Relaxed structures from a DFT study of the etch step (*Ge)2(*SiH)Ge• + F2(g) → (*Ge)2(*SiH)GeF + F(g) (the dangling bond taking F from F2) on Si0.5Ge0.5(100)-(2×1), with one H on each dimer atom

They can include metastable forms, forms that only their symmetry keeps from distorting, and reference structures, such as a clean host or a free molecule. Many lattices were held, and may come from another functional. Learned potentials proposed many of the starting structures, and made any amorphous part.

A slab (2 F, 28 Ge, 23 H and 28 Si atoms, net moment 1 μB), relaxed in r2SCAN+rVV10 with the first 32 atoms held:
81
Lattice="11.0667 0 0 0 11.0667 0 0 0 27.5" pbc="T T F"
H 3.598 0.842 6.015
H 9.121 0.841 6.005
H 4.704 1.916 6.021
H 10.257 1.954 6.036
H 0.807 3.582 6.037
H 6.372 3.599 6.017
H 1.93 4.685 6.029
H 7.483 4.721 6.046
H 9.133 6.326 6.044
H 3.584 6.371 6
H 4.724 7.489 6.036
H 10.237 7.505 6.044
H 0.831 9.102 6.049
H 6.342 9.119 6.042
H 1.928 10.234 6.017
H 7.467 10.225 6.018
Ge 2.767 0 6.959
Ge 8.3 0 6.959
Si 0 2.767 6.959
Ge 5.533 2.767 6.959
Ge 2.767 5.533 6.959
Si 8.3 5.533 6.959
Si 0 8.3 6.959
Si 5.533 8.3 6.959
Si 1.383 1.383 8.343
Ge 6.917 1.383 8.343
Si 4.15 4.15 8.343
Ge 9.683 4.15 8.343
Si 1.383 6.917 8.343
Si 6.917 6.917 8.343
Ge 4.15 9.683 8.343
Ge 9.683 9.683 8.343
Si 2.723 2.808 9.67
Si 0.057 5.513 9.71
Ge 5.531 5.538 9.724
Si 8.256 8.297 9.684
Si 5.559 11.044 9.725
Ge 0 0.047 9.761
Ge 8.336 2.732 9.8
Ge 2.748 8.275 9.756
Ge 4.118 1.386 10.985
Ge 9.655 6.908 11.003
Si 1.367 4.122 11.135
Si 6.934 4.168 11.063
Si 1.384 9.716 11.082
Si 9.722 1.381 11.247
Ge 4.162 6.921 11.238
Ge 6.921 9.653 11.181
Ge 5.519 2.797 12.366
Si 8.273 5.538 12.37
Ge 11.03 8.342 12.394
Si 2.777 11.058 12.366
Si 0.049 2.749 12.583
Ge 2.707 5.501 12.621
Si 5.547 8.307 12.659
Ge 8.379 11.011 12.66
Si 1.469 1.278 13.829
Ge 9.654 4.229 13.85
Si 4.09 9.777 13.845
Ge 6.806 1.409 13.908
Si 6.996 6.84 13.857
Ge 4.203 4.085 13.966
Ge 1.261 7 13.954
Si 9.445 9.953 14.599
Si 4.993 0.452 15.133
Ge 7.74 3.331 15.092
Si 6.036 5.107 15.123
Ge 2.287 8.866 15.138
Ge 3.256 2.174 15.168
Si 10.527 6.025 15.166
Ge 8.784 7.714 15.221
Si 0.582 10.614 15.164
F 8.608 10.781 15.743
H 5.363 0.034 16.513
H 5.732 5.487 16.531
H 10.889 5.592 16.544
H 0.471 0.036 16.573
H 2.813 2.519 16.605
H 2.715 8.515 16.58
H 8.272 7.848 16.677
F 8.2 2.985 16.758
